At the MACE-MPA-0 (machine-learned potential) level, AgSn2Sb [P4/mmm] shows a formation energy of 0.1 eV per atom. According to GGA-PBEsol, SrRu2Ga5 [Immm] has a formation energy of -0.3 eV per atom. At the HSE level, Gd3SnC [Pm-3m] (remark: doubtful: it includes the strain energy of another functional's geometry) shows a formation energy of -0.6 eV per atom. At the LDA level, Nb2MoO6 [P-31m] (remark: doubtful: it includes the strain energy of another functional's geometry) shows a formation energy of -2.6 eV per atom.